Computed values

Compound, Space group, System, Method, Remark, Result, experiment
alpha-quartz silicon dioxide, P3221, "(0001) facet, 9.1 Å thick", r2SCAN meta-GGA, -, conduction band minimum below the vacuum level 4.26 eV, "SiO2 (amorphous): electron affinity = 0.9 eV (300 K, approximate)"
ordered W0.25Mo0.75S0.75Te1.25, P1, "Cl incorporated on the S sublattice (ClS) (site 3 of 3), 1/6 substitution", rVV10, doubtful: it relaxed to a cell whose proportions differ from the given one's by over 8%, substitutional energy 0.91 eV, -
CaZnBiF, P4/nmm, -, HSE06@PBE, -, calculated VBM–CBM gap 0.61 eV, -
TiGe, P63/mmc, "(0001) facet, 7.6 Å thick", r2SCAN meta-GGA, -, conduction band minimum below the vacuum level 4.44 eV, -
ordered Mg0.2Zn0.8Te, R3m, "(11-20) facet, 8.7 Å thick", PET-OMat-S (machine-learned potential), -, surface energy 0.23 J/m², -
α-GeTe, R3m, "(11-20) surface, 10.4 Å film", HSEsol, -, ionization potential 4.96 eV, -
Ga4Al2P3As3, P3m1, "Ge incorporated on the P sublattice (GeP) (site 3 of 3), 1/9 substitution", r2SCAN meta-GGA, -, calculated widest DOS gap near the Fermi level EF 1.169 eV; calculated gap between the highest occupied and lowest unoccupied levels 0.000 eV, -
ordered In0.5Ga0.5Sb, P3m1, "(11-20) facet, 6.8 Å thick", DFT (PBE), -, conduction band minimum below the vacuum level 4.33 eV, -